Within r²SCAN, orthorhombic SrRhO3 (Pnma) is found to have a magnetisation μ0M of 0.19 T and a DOS spin polarization at EF of -100 %.
C7H4BrNO3 (P21/c) was studied in r²SCAN+rVV10, where its Vzz at the N nucleus equals -2.18 ×10²¹ V/m², its (Vxx − Vyy)/Vzz at the N site equals 0.30, its N quadrupolar coupling constant CQ (absolute value) equals 1.08 MHz, its highest zero-field quadrupole resonance frequency of the N nuclei equals 0.888 MHz, its Vzz at the Br nucleus equals 81.9 ×10²¹ V/m² and its (Vxx − Vyy)/Vzz at the Br site equals 0.19.